- LuAgSe2 [P212121], face: (0 0 1), atoms: as cut: a search for surface states (r²SCAN+rVV10) computed part of the gap that surface states fill 0.08 eV, computed reach of filled surface states into the gap 0.00 eV, computed reach of empty surface states into the gap 0.08 eV
- BaAuO2 [C2/m], face: (1 1 0), atoms: as cut: a search for surface states (r²SCAN) computed part of the gap that surface states fill 1.58 eV